DFT results

[r2SCAN meta-GGA] Sc4PdPt2Zn (space group R-3m): Zn quadrupolar coupling constant CQ (absolute value) = 0.653 MHz, max. NQR freq. (Zn) = 0.196 MHz
[r2SCAN+U] Cs3Tl2NpF9 (space group P-3m1): average Bader charge of Cs = 0.92 e, average Bader charge of Tl = 0.85 e, average Bader charge of Np = 2.74 e, average Bader charge of F = -0.80 e
[r2SCAN meta-GGA] Ca2Cu(PO4)2 (space group P-1): effective mass of electrons = 17.00 mₑ
[r2SCAN meta-GGA] Rb2CdZn2O4 (space group C2/m): Bader volume averaged over Rb sites = 23.7 Å^3, Bader volume averaged over Cd sites = 15.2 Å^3, Bader volume averaged over Zn sites = 10.7 Å^3, Bader volume averaged over O sites = 15.1 Å^3